DFT results

crystal	space group	method	remark	formation energy from the elements [eV/atom]
Cd1 Hf1 Zn4	P4/mmm, #123	HSE06	doubtful: it includes the strain energy of another functional's geometry	-0.04
WHfS4	P-6m2	MS-B86bl	doubtful: it includes the strain energy of another functional's geometry	-0.91
Ge2BiSbTe5	R3m	optB86b-vdW	-	-0.14
Ag1 Ba1 O2	P4/mmm, #123	HSE06	-	-1.42
In8P7As	R3m	r²SCAN+D4	doubtful: it includes the strain energy of another functional's geometry	-0.36
Ba2 O5 Sc2	C2/m, #12	r²SCAN	-	-3.38
VCu	Pm-3m	MS1	-	0.22
BeZn3Se4	P-43m	r²SCAN	-	-0.85